KScGe2O6 (C2/c, no. 15)
functional: DFT (r2SCAN)
average volume of potassium atoms by Bader partitioning: 17.0 Å^3
average volume of scandium atoms by Bader partitioning: 8.5 Å^3
average volume of germanium atoms by Bader partitioning: 7.8 Å^3
average volume of oxygen atoms by Bader partitioning: 15.1 Å^3